We ran optB86b-vdW on Bi3Sb3S2Te7 [P1] and found that its hole mass (harmonic mean over directions) is 0.379 m_e.

When AlGa4InSc2As8 [Pm] is calculated with DFT-LDA, the hole mass (harmonic mean over directions) is 0.210 m_e.

We ran r2SCAN+rVV10 on a 2D sheet of 2H-SnS2 [P-3m1] (5 layers) and found that its hole mass (harmonic mean over directions) is 2.693 m_e.

When Ga4In2Te3SSe2 [Cm] is calculated with optB88-vdW, the hole mass (harmonic mean over directions) is 0.804 m_e.

When ZrMgSe2 [P63/mmc] is calculated with r²SCAN (remark: doubtful), the hole mass (harmonic mean over directions) is 0.384 m_e.

We ran r²SCAN on Tl2Se5 [C2/m] (remark: doubtful) and found that its hole mass (harmonic mean over directions) is 0.429 m_e.

When Al4NP3 [R3m] is calculated with optB88-vdW, the hole mass (harmonic mean over directions) is 0.383 m_e.

When a sheet of SbSeCl [R-3m] (1 layer) is calculated with TASK, the hole mass (harmonic mean over directions) is 1.078 m_e.